Q: What does r²SCAN+rVV10 give for Cl/Ge(100), coverage 12.5 Cl nm⁻², adsorbed on the clean p(2×2) buckled-dimer reconstruction (1.28 nm² cell) (remark: a rebuilt layer, which a real surface needn't reach; from a provisional projection)?
A: The initial (pre-modification) average ICOHP of the surviving Ge–Ge back bonds of a lifted surface Ge that gains 2 Cl from the added atoms is -4.65 eV and the post-modification mean ICOHP of intact back-bonds to Ge, for lifted surface Ge bonded to 2 added Cl is -4.82 eV.